According to HSE06, N on C's site with added H near the interface of nitrided SiO2 on the polar faces of 4H-SiC (3.8 Å into the 4H-SiC from interface 1, the Si face, (0001), of 4H-SiC against nitrided SiO2) (remark: one site in one model; its depth differs with its charge; this method missed its lab check) has an isotropic hyperfine coupling constant A_iso of the 29Si nucleus with the most spin density, charge state +1 of -406.3 MHz.